DFT results

compound  space group  system  theory  remark  result
AlGaIn2O6  R3, #146  at 12 GPa  DFT-PBEsol  doubtful  hole conductivity effective mass (directional harmonic mean) 1.642 mₑ
HfO7SnSr3  I4mm, #107  +0.75% biaxial strain in the (001) plane  revPBE  -  hole conductivity effective mass (directional harmonic mean) 1.380 mₑ
As2Ga4NP  I-4, #82  -1% biaxial strain in the (001) plane  DFT-PBEsol  -  hole conductivity effective mass (directional harmonic mean) 0.145 mₑ; E_strain 1.682 meV atom⁻¹; mean in-plane stress (negative in compression) -1.456 GPa
BaHf2O6Sr  P4/mmm, #123  +4.5% shear strain between [110] and [001]  GLLB-SC  doubtful  hole conductivity effective mass (directional harmonic mean) 1.590 mₑ
α-Ge3N4  -  +4.5% biaxial strain in the (0001) plane, other dimensions held  DFT (LDA)  doubtful  hole conductivity effective mass (directional harmonic mean) 1.324 mₑ; E_strain 62.60 meV atom⁻¹
Ge3N8Si3  Pm, #6  -  WC  -  hole conductivity effective mass (directional harmonic mean) 1.186 mₑ
Hf2KLaO6  Amm2, #38  -  AM05  doubtful  hole conductivity effective mass (directional harmonic mean) 1.401 mₑ
HfO6Pb2Ti  R3m, #160  +1% biaxial strain in the (11-20) plane  DFT-PBEsol  -  hole conductivity effective mass (directional harmonic mean) 0.607 mₑ; E_strain 1.686 meV atom⁻¹; mean in-plane stress (negative in compression) 2.293 GPa
AlGa2O6Sc  Cm, #8  -  DFT-PBE  doubtful  hole conductivity effective mass (directional harmonic mean) 2.624 mₑ
SrPbTi2O6  P4/mmm  -1% biaxial strain in the (001) plane  DFT-r2SCAN  doubtful  hole conductivity effective mass (directional harmonic mean) 1.390 mₑ
Ba2Bi2Se5  P-3m1  -  LDA (VWN)  -  hole conductivity effective mass (directional harmonic mean) 0.508 mₑ
LuO8Ta2Y  P2, #3  -  revPBE  -  hole conductivity effective mass (directional harmonic mean) 2.829 mₑ
LaO6RuSr2  R-3, #148  -  DFT-PBE  -  hole conductivity effective mass (directional harmonic mean) 3.701 mₑ; maximum site-projected spin moment 1.563 μB
Ge3N8SiZn4  P1, #1  +2.4% uniaxial strain along [010]  PBE+D3(BJ)  -  hole conductivity effective mass (directional harmonic mean) 0.902 mₑ
Mg2Zn3O5  R3m  -  DFT-PBEsol  -  hole conductivity effective mass (directional harmonic mean) 0.795 mₑ
Cd2SSe  P3m1  +1.5% biaxial strain in the (11-20) plane  DFT-PBEsol  -  hole conductivity effective mass (directional harmonic mean) 0.243 mₑ; E_strain 2.656 meV atom⁻¹; mean in-plane stress (negative in compression) 1.177 GPa
AuO2Sc  P63/mmc, #194  +3% biaxial strain in the (0001) plane  GLLB-SC  -  hole conductivity effective mass (directional harmonic mean) 0.896 mₑ
cubic double perovskite CdO6Sr2W  Fm-3m, #225  -  revTPSS  doubtful  hole conductivity effective mass (directional harmonic mean) 0.617 mₑ
O4ScTa  Cmmm, #65  -  DFT-r2SCAN  -  hole conductivity effective mass (directional harmonic mean) 2.147 mₑ
Ba2CaO6Te  Fm-3m, #225  -  DFT-PBE  doubtful  hole conductivity effective mass (directional harmonic mean) 1.594 mₑ
BaO2Sr  R-3m, #166  -  PBEsol+D3(BJ)  -  hole conductivity effective mass (directional harmonic mean) 1.189 mₑ
Al2GaInO6  P-3m1, #164  -  DFT-PBE  -  hole conductivity effective mass (directional harmonic mean) 1.528 mₑ
AlB7N8  Imm2  at 4 GPa  DFT (LDA)  doubtful  hole conductivity effective mass (directional harmonic mean) 1.293 mₑ
GaAlN2  P3m1  -3% biaxial strain in the (0001) plane  vdW-DF2  -  hole conductivity effective mass (directional harmonic mean) 0.664 mₑ